First-principles data

crystal & space group & case & functional & result \\
\hline
TbSb3S6 & P21/m & hydrogen interstitial defect (H(i)) & the study of a defect (r²SCAN+rVV10, against HSE06's band edges) & formation energy of interstitial H⁺ at the valence-band top 0.23 eV; defect's formation energy in mid-gap, under the growth that favours it 0.99 eV \\
OsSe2 & Pnnm & hydrogen interstitial defect (H(i)) & r²SCAN, against HSE06's band edges & formation energy of interstitial H⁺ at the valence-band top 0.95 eV \\
Sr9Sn3O2 & P-3m1 & interstitial H & r²SCAN, against HSE06's band edges & formation energy of interstitial H⁺ at the valence-band top -0.84 eV \\
Bi3Te2S & P-3m1 & hydrogen interstitial defect (H(i)) & r²SCAN+rVV10, against HSE06's band edges & formation energy of interstitial H⁺ at the valence-band top 1.12 eV \\
OsS2 & Pnnm & interstitial H & r²SCAN, against HSE06's band edges & formation energy of interstitial H⁺ at the valence-band top 1.05 eV \\
NaAg4F5 & I4/m & interstitial H & r²SCAN+rVV10, against HSE06's band edges & formation energy of interstitial H⁺ at the valence-band top -1.45 eV \\
TbSeI & Pmmn & hydrogen interstitial defect (H(i)) & r²SCAN+rVV10, against HSE06's band edges & formation energy of interstitial H⁺ at the valence-band top 0.32 eV \\
MgHg2S3 & Imm2 & hydrogen interstitial defect (H(i)) & r²SCAN+rVV10, against HSE06's band edges & formation energy of interstitial H⁺ at the valence-band top -0.04 eV \\
1T-TiS2 & - & hydrogen interstitial defect (H(i)) & r²SCAN+rVV10, against HSE06's band edges & formation energy of interstitial H⁺ at the valence-band top 0.47 eV \\
ordered Mg0.2Hg0.8Se & I-4m2 & hydrogen interstitial defect (H(i)) & r²SCAN+rVV10, against HSE06's band edges & formation energy of interstitial H⁺ at the valence-band top 0.56 eV \\